Computed values

formula & system & theory & remark & infrared intensity (per cell, field normal to the surface) [km/mol] \\
\hline
amorphous SiO2 with 4.1 OH per nm² & band of the Si-O stretch of OH bonded to Si (mixed with the motion of the slab's own bonds; bend of OH bonded to Si; 5 modes per cell) at the reacting site before the step O-H* + HfCl4 → O-HfCl3* + HCl, 1.5 nm² cell & rev-vdW-DF2 & not checked against measurements; one small patch, and a learned potential made the glass & 220 \\